Sc2Co2Zn (Immm); PET-OMat-S (machine-learned potential); bulk modulus: 111 GPa
Cd$_{5}$ZnSSe$_{5}$ (P3m1, No. 156); HLE17; theoretical band gap: 1.53 eV
GaBN$_{2}$ (R3m, No. 160); SCAN; electron effective mass: 0.43 electron masses
Al$_{7}$Sb$_{5}$As$_{2}$ (R3m, No. 160), (0001)-plane biaxial strain: +2%; r²SCAN; electron effective mass: 0.21 electron masses
MnAlB (C2/m), +3.6% biaxial strain in the (001) plane; r²SCAN; energy relative to the unstrained cell: 28.33 meV/atom; mean in-plane stress, positive in tension: 11.48 GPa
CrNi$_{3}$As$_{2}$ (Ibam, No. 72), constrained to the CrPd$_{3}$As$_{2}$ lattice; r²SCAN; mean distance to the nearest neighbour: 2.483 Å; mean distance from the Ni site to its first shell of neighbours: 2.627 Å
NaSrTiBiO$_{6}$ (F$\bar{4}$3m, No. 216); WC; volume: 13.2 Å³ per atom
Nb4Ge3 (I4/mmm); PET-OMat-S (machine-learned potential) (remark: without LO-TO splitting); highest zone-center phonon: 241 cm⁻¹